{"formula": "tetragonal Li2VNbO6 (lithium vanadium niobium oxide)", "sg": "P4/m", "xc": "DFT (PBEsol)", "D_calc [g/cm³]": 4.080, "mean nearest-neighbour (NN) spacing [angstrom]": 1.966, "unit cell dimension a [angstrom]": 5.199, "lattice parameter c [angstrom]": 3.821, "V-site bond length averaged over the 6 nearest neighbours [angstrom]": 1.877}
{"formula": "trigonal intermetallic NbMo2", "sg": "P-3m1", "case": "[1-100]–[0001] shear strain: +1.5%", "xc": "DFT (PBE)", "mean nearest-neighbour (NN) spacing [angstrom]": 2.759, "smallest first-neighbour distance of molybdenum [angstrom]": 2.754, "maximum distance from Mo to its first-shell neighbors [angstrom]": 2.793}